Calculated properties

According to PBEsol, the band of the symmetric Si-C stretch of CH3 bonded to Si (mixed with the symmetric Si-O stretch of O bonded to two Si; one mode per cell) at the reacting site before the step O-SiMe3* + SiH(NMe2)3 → O-SiH(NMe2)2* + SiMe3(NMe2) (earlier: SiMe3(NMe2) binds at O-H and loses NMe2 as HNMe2) on α-cristobalite SiO₂(101) with a single-silanol density of 4.9 nm⁻² (simulation cell of 1.6 nm²) (remark: such values missed their lab check in r2SCAN+rVV10; less sure, as it couples to atoms that were held) has a ν̃_harm of 586 cm^-1.

At the LAK on r2SCAN geometries level, a Ga atom (bonded to 4 O at 1.79 to 1.87 Å) in a-GaZnO (Ga:Zn = 5:1) (pristine, quenched model 7) (remark: such values missed their lab check; a learned potential made the glass) shows a ⁷¹Ga NMR quadrupolar coupling parameter C_Q of -16.6 MHz.

At the RPBE on rescaled r2SCAN geometries level, the C interstitial in B2 Ta1 (space group P6/mmm) (energetically preferred site, relative to C in diamond) (remark: not checked against measurements; the real crystal is probably full of vacancies, unlike this ideal one) shows a solution energy E_sol excluding zero-point energy of 5.30 eV.

According to r2SCAN ΔSCF on r2SCAN+rVV10 geometries, a C atom (in C8H12Pt; bonded to H, 2 C and Pt) of reacted Pt(MeCp)Me3 (split into C9H15Pt (on N and Si) and H (on N)) on bare β-Si₃N₄ (0001) surface (at a coverage of 0.67/nm²) (remark: not checked against measurements; the surface is metastable, as it has a lower form; other products may be lower; less sure, as electrons probably drifted into a level that the hole pulls down) has a core-level C 1s binding-energy shift (relative to C bonded to H, 2 C and Pt in gaseous Pt(MeCp)Me3, a mean over 2 such atoms) of 0.98 eV and a final-state (screening) part of the C 1s shift (relative to C bonded to H, 2 C and Pt in gaseous Pt(MeCp)Me3, a mean over 2 such atoms) of -1.26 eV.

According to HSE06 on r2SCAN geometries, an O atom (bonded to 1 In and 2 Ga; 2.86 Å from the defect) at interstitial H (charge -1; as a hydroxyl; nearest metals Ga at 2.2 Å, Zn at 2.4 Å, Zn at 2.5 Å, Ga at 2.5 Å and Zn at 2.6 Å) in a-In–Ga–Zn–O with cation ratio In:Ga:Zn = 1:2:1 (remark: such values missed their lab check; a learned potential made the glass; metals trap two of the electrons, and in HSE06 such forms are almost never as stable as charge +1; includes a lasting rearrangement of the glass) has a C_Q(¹⁷O) of 5.90 MHz.

According to PBEsol, a free-standing [111] NW (diameter 1.47 nm) of Al1 Co1 (space group Pm-3m) (74-atom Al₃₇Co₃₇ repeat unit, axial transport at 300 K) (remark: not checked against measurements; functionals differ widely on its moments; the k-mesh may miscount a channel) has a ballistic quantum conductance at ΔEF = -0.2 eV of 12.3 G₀, a ballistic quantum conductance at ΔEF = -0.1 eV of 8.59 G₀, a ballistic quantum conductance at ΔEF = +0.1 eV of 10.8 G₀ and a ballistic quantum conductance at ΔEF = +0.2 eV of 8.96 G₀.

According to LDA, layered hexagonal (held flat) GaN with Gd on 33.3% of the cation sites (clamped to the wurtzite phase's (0001) plane at -3% biaxial strain, one quasi-random Ga32Gd16N48 cell) (remark: not checked against measurements) has an energy difference from the wurtzite film, E − E_film(wurtzite) of 422.3 meV per formula unit.

At the r2SCAN+rVV10 level, the etch step (*Si)(*SiH)2Si• + CHF3(g) → (*Si)(*SiH)2SiF + CHF2(g) (the dangling bond taking F from CHF3) on Si(110), with one H on each top Si atom (1.25 nm² cell) (remark: its k-points omit Γ, so the gap may be too wide) shows a vacuum-aligned HOMO level of the starting slab of -5.07 eV, a lowest unoccupied orbital energy of the initial slab on the absolute vacuum scale of -3.87 eV and a highest occupied eigenvalue of the reacted slab, referenced to the vacuum level, with no gas-phase products present of -5.45 eV.

At the CCSD(T)//ωB97X-D3(BJ) level, the reaction of Al(C₂H₅)₃ with HBr to form Al(C₂H₅)₂Br and C₂H₆ in the gas phase (remark: the same calculation in ωB97M-V missed its lab check on activation energies; its basis overbinds saddles with such heavy atoms, so the barrier is probably too low) shows a Δ‡H at 298 K (singlet PES, referenced to separated reactants) of -8.8 kJ mol⁻¹.

According to HSE06 on r2SCAN geometries, an H atom (neighbours Zn at 1.82 Å (which has 3 O), In at 1.85 Å (4 O); nearest O at 2.33 and 2.58 Å) at an O vacancy holding one H (charge 0; as H on metal; the missing O was bonded to 2 In and 1 Ga; nearest metals In at 1.7 Å, In at 2.1 Å, Ga at 2.9 Å, Zn at 3.0 Å and Ga at 3.1 Å) in low-density amorphous structure of InGaZnO₄ at 5.53 grams per cubic centimetre (remark: not checked against measurements; a learned potential made the glass; it may ionize in a larger cell; this form is never the stable one in HSE06) has an isotropic ¹H HFCC of 155 MHz, a ¹H HFCC (smallest-magnitude principal component) of 152 MHz, a principal hyperfine parameter Aii of ¹H (second largest in magnitude) of 153 MHz and a largest-magnitude principal value of the ¹H hyperfine tensor of 160 MHz.

At the CCSD(T) with measured sublimation enthalpies level, the deposition of solid W from one W(C₆H₆)₂(g) and 3 NH₃(g), releasing 9/2 C₂H₄(g) and 3 HCN(g) shows an enthalpy change of the reaction at 298 K of 3.88 eV.

According to r2SCAN+rVV10//rev-vdW-DF2, the reaction Ni(CH2CHCH2)(Cp)* → Ni(Cp)* + CH2CHCH2* on Al-terminated Ni2Al3(10-11) (remark: the same calculation in rev-vdW-DF2 missed its lab check) has an intrinsic activation energy of the surface step, from the adsorbed reactant of 0.40 eV and a transition-state energy relative to the gas-phase reactant of -0.87 eV.

At the DD-RSH-CAM level, a B-on-Sb substitution in Al4 As1 Sb3 (space group P-43m) (alloy with an ordered atomic arrangement) (remark: not converged with the cell's size) shows a zero-phonon line energy E_ZPL for capture of an electron by the defect with charge -1 of 1.08 eV, a dFC (electron capture, initial charge state -1) of 0.28 eV, an avg. phonon energy (e⁻ capture at q = -1) of 33 meV, a lower bound to the Huang-Rhys S factor for electron capture at a centre in charge state -1 of 8.7, a classical energy barrier to non-radiative electron capture by the defect in charge state -1 of 0.56 eV and a vertical emission energy for radiative electron capture by the -1 state of 0.80 eV.

According to ωB97M-V/SMD//B3LYP-D4, Si-O bond breaking by HF₂⁻ in the water-solvated Si(CH₃)₂(OH)-OSi(OH)₃ cluster model of a low-permittivity organosilicate (3 extra explicit H2O, [etchant] = 1 M, associative pathway) (remark: this method missed its lab check; no saddle was found, so a constrained structure stands in for it) has a Gibbs energy of the Si–O cleavage/H-transfer transition state TS2 at 25 °C relative to the reactants at infinite separation of 74.5 kJ mol⁻¹.

At the ωB97M-V/SMD//B3LYP-D4 level, the NH₃-aided aqueous reaction of water with the SiGe model cluster GeH(SiH₃)(OH)-SiH₃ that breaks the Ge–Si bond (3 extra explicit H2O, [etchant] = 1 M, associative pathway) (remark: this method missed its lab check; ωB97M-V's barriers for Ge and SiGe are far above those from measured etch rates) shows a gas-phase electronic energy component of the Gibbs free energy of activation at 25 °C of 120.8 kJ mol⁻¹, a ΔΔG‡_solv (continuum model, 25 °C) of -48.8 kJ mol⁻¹, a zero-point component ΔE_ZPE of the Gibbs activation energy at 25 °C of -3.5 kJ mol⁻¹, a thermal enthalpy contribution to the Gibbs free energy of activation at 25 °C of -2.3 kJ mol⁻¹ and a −TΔS contribution to ΔG‡ at 25 °C of 58.2 kJ mol⁻¹.

According to LAK on r2SCAN geometries, an O atom (of a hydroxyl; neighbours Zn at 2.01 Å (which has 5 O), Zn at 2.09 Å (6 O), Zn at 2.40 Å (6 O); H at 0.965 Å; 0.97 Å from the defect) at interstitial H (charge -1; as a hydroxyl; nearest metals Zn at 2.4 Å, Zn at 2.6 Å, Ga at 2.7 Å, In at 2.7 Å and In at 3.0 Å) in a-In–Ga–Zn–O with cation ratio In:Ga:Zn = 3:2:1 (remark: such values missed their lab check; a learned potential made the glass; metals trap two of the electrons, and in HSE06 such forms are almost never as stable as charge +1; includes a lasting rearrangement of the glass) has a C_Q(¹⁷O) of -6.77 MHz and a ηQ of 0.23.

At the ωB97M-V/C-PCM//B3LYP-D4 level, the hydrolysis of the Si–H bond of the silicon cluster model Si(SiH₃)₃-H in water (in neat water with 6 additional explicit waters, direct route without adduct formation) (remark: this method missed its lab check) shows a G(reactant complex) − G(separated reactants) at 25 °C of 29.4 kJ mol⁻¹, a ΔG‡ vs. separated reactants (Si–O formation, Si–H cleavage, 4 H transfers, 25 °C) of 155.6 kJ mol⁻¹ and a ΔG of the product complex vs. separated reactants (25 °C) of -13.6 kJ mol⁻¹.

At the HSE06 ΔSCF on r2SCAN geometries level, an O atom (neighbours In at 2.09 Å (which has 6 O), In at 2.19 Å (6 O), In at 2.20 Å (6 O), In at 2.30 Å (5 O); 2.88 Å from the defect) at an O vacancy (charge +2; the missing O was bonded to 4 In; nearest metals In at 1.8 Å, In at 2.3 Å, In at 2.5 Å, In at 2.8 Å and Ga at 3.5 Å) in a-InGaO (In:Ga = 2:1) (remark: not checked against measurements; a learned potential made the glass; includes a lasting rearrangement of the glass; without the cell's charged background, about 0.2 eV higher per unit of positive charge) shows an O 1s chemical shift in binding energy, referenced to the average of all O sites in the defect-free film of 0.28 eV.

At the RPBE//rev-vdW-DF2 level, the reaction Co(iPr-dad)* → Co(CH3CH(CH3)NCHCNCH(CH3)CH3)* + H* on Co/Si-terminated CoSi2(110) (iPr-dad: 1,4-diisopropyl-1,4-diazabutadiene) (remark: the barrier may be too low, as DFT didn't follow the whole path; the barrier may be far too high, as the path may not begin at the reactant's lowest pose) shows an intrinsic activation energy of the surface step, from the adsorbed reactant of 0.67 eV.

At the HISS level, near-interfacial V_O in an amorphous La₂O₃/SiO₂ bilayer, both layers amorphous (distance to interface 1 = 4.9 Å, in a-La₂O₃, La coordination number 4) (remark: one site in one model; includes a wider rearrangement of the stack; not converged with the cell's size; a lower structure may be missing; the same calculation in HSE06 missed its lab check) shows a +2/+1 trap level above the valence band edge of amorphous La₂O₃ of 4.21 eV.

According to r2SCAN+rVV10, F₂/hydroxylated β-Ga₂O₃(010) with terminal and bridging OH coverages of 5.8 and 5.8 nm⁻² respectively (molecular adsorption, coverage 0.73 nm⁻²) (remark: not checked against measurements; partly dissociated, with a bond stretched by over 18%; at best metastable, as a reacted form is lower in r2SCAN+rVV10) has an energy of adsorption, negative when adsorption is favorable of -0.54 eV.

According to r2SCAN, a Ga atom (bonded to 4 O; 3.12 Å from the defect) at an O vacancy holding one H (charge +1; as H on metal; the missing O was bonded to 1 Ga and 3 Zn; nearest metals Zn at 2.0 Å, Zn at 2.0 Å, Ga at 2.1 Å, Zn at 2.1 Å and Ga at 3.2 Å) in a-GaZnO (Ga:Zn = 1:1) (remark: not checked against measurements; a learned potential made the glass; without the cell's charged background, about 0.2 eV higher per unit of positive charge; with the core hole its sign may differ) has an initial-state Ga 1s core-level binding energy shift relative to the Ga average in the defect-free film of -0.13 eV and an initial-state contribution to the Ga 1s binding energy shift, referenced to the same atom with no defect present of 0.07 eV.

According to r2SCAN+rVV10, the band of the wag of NH2 bonded to Al (mixed with the rock of NH2 bonded to Al; the higher in wavenumber of 2 such; one mode per cell) at the reacting site before the step N-H* + N-Hf(NH2)3* → (N)2Hf(NH2)2* + NH3 (earlier: HfCl4 binds at N-H and loses Cl as HCl, then NH3 replaces the grafted group's Cl with NH2, releasing HCl (three times)) on AlN(10-10) slab with a single H adsorbed on every top-layer N and a single NH₂ on every top-layer Al (simulation cell of 0.9 nm²) has a ν̃_harm of 674 cm^-1.

At the PBEsol on HSE06 geometries level, the Si–Ti complex (Si_{Hf}–Ti_{Hf}) in monoclinic HfO₂ (space group P2₁/c) (charge -1, spin 1/2, about C1 symmetry, nucleus: Ti with 7 O at 2.01 to 2.33 Å and 1 Si at 2.83 Å, part of the defect and with the most spin) (remark: transition-metal guests' couplings missed their lab check; the orbital term is left out, and may be large) shows a dipolar hyperfine constant T for ⁴⁷Ti (A∥ = a_iso + 2T) of 13.9 MHz.

According to a mean-field microkinetic model on RPBE//rev-vdW-DF2 (worse than guessing on published processes), thermal atomic layer deposition of iridium on the Ir(100) surface with [Ir(C₂H₄)₂(acac)] followed by O₂ and then H₂ (doses: 10 Pa for 2 s then 100 Pa for 10 s then 100 Pa for 10 s, with 5 s purges, acac: acetylacetonate) (remark: this model missed its lab check; the precursor already loosens a ligand as it lands; the model has no sink for the precursor's carbon, so any that stays limits growth; etching; that may be false, as this functional puts deposition too far uphill; etching may be this functional's error) has a net growth per cycle of iridium at a deposition temperature of 100 °C of -20000 atoms/nm², a net growth per cycle of iridium at a deposition temperature of 200 °C of -1.2e+07 atoms/nm², a net growth per cycle of iridium at a deposition temperature of 300 °C of -8.8e+06 atoms/nm² and a net growth per cycle of iridium at a deposition temperature of 400 °C of -6.5e+06 atoms/nm².

At the RPBE level, Re diffusion in bulk bcc Mo (remark: the same calculation in r2SCAN missed its lab check) shows an Em(Re_Mo–V_Mo) of 1.44 eV.

According to r2SCAN, 4H-SiC (P63mc) at a substitutional Ti doping level of 7.6×10²⁰/cm³ (1.56% of Si lattice sites) (periodic array of neutral dopants, site beside 4 C (quasi-cubic), at the undoped r2SCAN lattice, a competing form, moved to the site beside 4 C (hexagonal), site symmetry 3m) (remark: not checked against measurements) has an energy relative to the preferred configuration with 3m site symmetry of 0.11 eV, a mean Ti nearest-neighbour bond length of 2.000 Å, a minimum nearest-neighbour distance of Ti of 1.998 Å, a maximum nearest-neighbor (NN) distance d_max of Ti of 2.000 Å and an off-site displacement of the titanium atom of 0.00 Å.

According to DD-PBE0 on HSE06 geometries, Sn on Ga's site next to interstitial F in wurtzite GaN (space group P63mc) (charge +1, spin 1/2, about C1 symmetry) has a sum of F atomic spin populations of 0.06 electrons, a sum of Ga atomic spin populations of -0.01 electrons, a sum of N atomic spin populations of 0.94 electrons and a sum of Sn atomic spin populations of 0.00 electrons.

According to HISS, Zn replacing Hf near the interface of an amorphous HfO₂ layer on amorphous InGa₃Zn₂O₈ (distance to interface 2 = 2.5 Å, in a-HfO₂, O coordination number 6) (remark: one site in one model; includes a wider rearrangement of the stack; involves a charge at which the stack's own anions bond to each other; the same calculation in HSE06 missed its lab check) has a defect effective U parameter centered on charge state +2 of 0.82 eV.

At the PBE0-D3(BJ)//ωB97X-D3(BJ) level, the reaction of ZrCl₂F₂ with HF to form ZrClF₃ and HCl in the gas phase (remark: the same calculation in ωB97M-V missed its lab check on activation energies) shows a Δ‡H at 298 K (singlet PES, referenced to separated reactants) of -9.7 kJ mol⁻¹.

At the r2SCAN+rVV10 level, O₃ on GaAs(110) with OH on all top Ga sites and H on all top As sites, one per site (coverage 0.74 per nm², reacted: O3H (with H from the surface, on As)) (remark: not checked against measurements; the surface is metastable, as it has a lower form; other products may be lower) shows a reactive adsorption energy E_ads vs. gas-phase adsorbate (more negative = stronger binding) of -2.44 eV.

At the PBEsol level, the band of the in-plane vibration of H bonded to three Ru (2 modes per cell) at the reacting site after the step Me* → CH2* + H* (earlier: Me is adsorbed alone) on pristine Ru(0001) (simulation cell of 1.0 nm²) (remark: such values missed their lab check in r2SCAN+rVV10; the product may have lower forms) shows an intensity-weighted ⟨ν̃_harm⟩ of 782 cm^-1.